Zn substituting for Si at the (011) twin boundary in MnP-type NiSi (one solute atom per 0.66 nm²) was studied in r2SCAN (remark: not checked against measurements), where its lowest segregation energy, referenced to a substitutional site in bulk NiSi (negative values favour segregation) equals 0.09 eV.
Within rev-vdW-DF2, SiH₃SiH₂ on the CO-modified Mo₃Si(110) slab (silicon termination, initial CO surface density 3.0 per nm²) (1.35 nm² surface supercell) (remark: this method missed its lab check on clean surfaces; an adsorbate has partly split) is found to have a formation energy ΔEf with respect to gaseous SiH₄ and H₂ of -1.91 eV and a change in adsorption energy relative to the clean surface (positive = weaker binding) of 0.02 eV.